Calculated properties

DFT (r2SCAN) run on reconstructed amorphous SiO₂ with F, one impact of a neutral 25 eV H atom, at normal incidence, lateral offsets 0.56 Å from F (1.4 Å down from the top) and 0.92 Å from Si (2.3 Å down from the top), surface at 0 K, at F_max on the projectile (remark: not checked against measurements; one trajectory, not a mean; a learned potential made the glass) finished: potential energy U, with U = 0 for the slab at rest and the projectile infinitely far away = 20.24 eV
PBEsol on r2SCAN geometries run on F-Si(100)(2×1) with one Si-F bond on each dimer atom, one impact of a neutral 25 eV Xe atom, normal incidence, impact parameter 1.31 Å to Si (2.5 Å below the top) and 0.63 Å to another Si (3.9 Å below the top), slab at 0 K, at the instant of peak force on the projectile (remark: not checked against measurements; one trajectory, not a mean) finished: potential energy U, with U = 0 for the slab at rest and the projectile infinitely far away = 9.07 eV
DFT (r2SCAN) run on clean Ru(0001), one impact of a neutral 5 eV H atom, at normal incidence, lateral offsets 0.77 Å from Ru at the top and 1.30 Å from Ru 2.0 Å down from the top, surface at 0 K, at F_max on the projectile (remark: not checked against measurements; one trajectory, not a mean; leaves out the loss to the electrons, which may be larger) finished: potential energy U, with U = 0 for the slab at rest and the projectile infinitely far away = 2.08 eV